First-principles data

[a mean-field microkinetic model on optB88-vdW//rev-vdW-DF2 (worse than guessing on published processes)] thermal ALD of Ir on Ir(211) from IrF6, then H2, doses: 10 Pa for 2 s then 100 Pa for 10 s, with 5 s purges (remark: this model missed its lab check; every site acts as a step edge in the model): highest temperature of the ALD window (scanned from 50 to 400 °C) = 75 °C
[a mean-field microkinetic model on optB88-vdW//rev-vdW-DF2 (worse than guessing on published processes)] ruthenium thermal ALD on Ru(0001), metal precursor dicarbonyl(cyclopentadienyl)(ethyl)ruthenium(II), co-reactant N₂O, doses: 10 Pa for 2 s then 100 Pa for 10 s, with 5 s purges (remark: this model missed its lab check; the model has no sink for the precursor's carbon, so any that stays limits growth; no sign that the precursor is stable): highest temperature of the ALD window (scanned from 50 to 400 °C) = 400 °C